Simulation summary

Ga6Se3TeS2, 2D sheet by PBEsol (remark: doubtful) -> mean nearest-neighbour (NN) distance of sulfur for a coordination number of 3 2.360 angstrom
ordered Sb2Se2.5S0.5 (space group Cm) by PBE+D3(BJ) -> mean nearest-neighbour (NN) distance of sulfur for a coordination number of 3 2.681 angstrom, mean nearest-neighbour (NN) distance of selenium for a coordination number of 3 2.864 angstrom
NbWSe3S (space group Cm) by PBE+D3(BJ) -> mean nearest-neighbour (NN) distance of sulfur for a coordination number of 3 2.434 angstrom, mean nearest-neighbour (NN) distance of selenium for a coordination number of 3 2.562 angstrom
Hf3ZrS4Te4 (space group Cm) by PBE+D3(BJ) -> mean nearest-neighbour (NN) distance of sulfur for a coordination number of 3 2.541 angstrom
WMoSO3 (space group Amm2) by r2SCAN -> mean nearest-neighbour (NN) distance of sulfur for a coordination number of 3 2.322 angstrom
Sn3PtSe7S (space group Cm) by PBEsol -> mean nearest-neighbour (NN) distance of sulfur for a coordination number of 3 2.522 angstrom, mean nearest-neighbour (NN) distance of selenium for a coordination number of 3 2.662 angstrom